DFT results

[DD-PBE0 on HSE06 geometries] cubic Y2O3 (Ia-3), Al on Y's site next to Si on Y's site, charge 0, spin 1/2, on the Y site with 6 O at a mean 2.28 Å and the Y site with 6 O at a mean 2.28 Å, about C1 symmetry, nucleus: Y with 6 O at 2.20 to 2.72 Å, with the most spin (remark: hardly checked against measurements for such a metal; this charge is never the stable one; the orbital term is left out, and may be large; the isotropic part lacks core polarization): isotropic ⁸⁹Y hyperfine coupling a = -86.0 MHz, axial ⁸⁹Y hyperfine coupling b (A∥ = a + 2b) = -4.68 MHz